Ti4N4SO (Cm, monoclinic); PBE; conduction-band effective mass 1.01 m_0
HfSSe (Cm, monoclinic), 2D form, 2 layers thick; PBE+D3(BJ) (remark: doubtful); conduction-band effective mass 0.38 m_0
Ca4As2Se (P-6m2); PW91 (remark: doubtful); conduction-band effective mass 0.19 m_0
Mo2SeTe3 (Pmm2, orthorhombic); PBE; conduction-band effective mass 0.64 m_0
BePdF6 (R-3); LDA (remark: doubtful); conduction-band effective mass 3.61 m_0
Ga3AlN4 (Cm, monoclinic); LDA; conduction-band effective mass 0.21 m_0
LaYAl2O6 (R32, rhombohedral); PBE; conduction-band effective mass 1.45 m_0
Sc4Al3GaO12 (R3); PBE (remark: doubtful); conduction-band effective mass 1.52 m_0
Ba2OI2 (Ibam); PBE+D3 (remark: doubtful); conduction-band effective mass 0.57 m_0
Cu2WS2Se2 (Cmm2, orthorhombic); PBE+D3(BJ); conduction-band effective mass 0.95 m_0
HgZn7Se4S4 (Pm, monoclinic); GLLB-SC; conduction-band effective mass 0.14 m_0
HgSbSe3, 2D form; PBE; conduction-band effective mass 0.14 m_0
HfSiO4 (Cmmm, orthorhombic); RPBE; conduction-band effective mass 0.52 m_0
YGaIn4N6 (P-3m1, trigonal); LDA (remark: doubtful); conduction-band effective mass 0.11 m_0
Sc4AlInN6 (Pm); r2SCAN+D3(BJ)-ATM (remark: doubtful); conduction-band effective mass 0.42 m_0
GeSb2Se2Te2 (R3m); rev-vdW-DF2; conduction-band effective mass 0.14 m_0
Sn2S3Se (Cm, monoclinic); PBE+D3(BJ) (remark: doubtful); conduction-band effective mass 0.35 m_0
In2Ga4ScAlO12 (P1, triclinic); PBE; conduction-band effective mass 0.28 m_0
RbKPtCl6 (F-43m, cubic); SCAN; conduction-band effective mass 0.68 m_0
H4MnO2BrCl (Cm, monoclinic); PBEsol (remark: not the ground state; doubtful); conduction-band effective mass 2.06 m_0
β-TeO2 (Pbca, orthorhombic), 2D form, 1 layer thick; PBEsol+D3(BJ); conduction-band effective mass 0.46 m_0
Al2AsP (Cm, monoclinic); r2SCAN (remark: doubtful); conduction-band effective mass 0.36 m_0
Mg3Al2Si3N8 (Pm, monoclinic); LDA; conduction-band effective mass 0.42 m_0
Hf2SSe3 (C2/m, monoclinic); optB88-vdW (remark: doubtful); conduction-band effective mass 0.43 m_0
InTeI (P2_1/c, monoclinic); PBE+D3(BJ); conduction-band effective mass 0.26 m_0
MgZnSiO4 (Imma); PBEsol; conduction-band effective mass 0.34 m_0
InGaSe2 (R3m, rhombohedral); PBE; conduction-band effective mass 0.08 m_0
WMoO6 (Pmc2_1, orthorhombic), 2D form, 2 layers thick; rev-vdW-DF2; conduction-band effective mass 0.51 m_0
InGaAlAs3 (Imm2, orthorhombic); PBE+D3(BJ); conduction-band effective mass 0.04 m_0
BaSrZrTiO6 (Pmmm, orthorhombic); r2SCAN; conduction-band effective mass 0.66 m_0
Mg3ZnS4 (Cmmm); BLYP+D3; conduction-band effective mass 0.26 m_0
CuAg3I4 (P-43m, cubic); PBEsol; conduction-band effective mass 0.15 m_0